Simulation summary

Q: What does r2SCAN molecular dynamics give for the recoil ejection of SiCl from the surface of clean Si(100)-p(2×2) buckled-dimer surface after addition of 1.7 HCl per nm² (1.18 nm² cell, 0 K, one simulation of a 9.443 eV kick along the outward normal to the whole SiCl unit, which is anchored by 3 Si-Si bonds and whose Si sits 1.94 Å below the top atom)?
A: The rise of the SiCl (at 9.75 fs) is 0.51 Å, the rise of the SiCl (at 20.26 fs) is 1.01 Å, the rise of the SiCl (at 33.87 fs) is 1.55 Å, the rise of the SiCl (at 49.2 fs) is 2.03 Å, the rise of the SiCl (at 66.8 fs) is 2.50 Å and the rise of the SiCl (at 91 fs) is 3.00 Å.